[HSE06 on r2SCAN geometries] amorphous InGaZnO4 of low density (4.75 g/cm³), O atom (bonded to 1 In, 1 Ga and 1 Zn; 3.65 Å from the defect) at interstitial H (charge -1; as H on metal; nearest metals Ga at 1.5 Å, Ga at 3.6 Å, Ga at 3.6 Å and Zn at 3.9 Å) (remark: such values missed their lab check; a learned potential made the glass; usually not the lowest form at this charge): quadrupole coupling C_Q of ¹⁷O = 4.51 MHz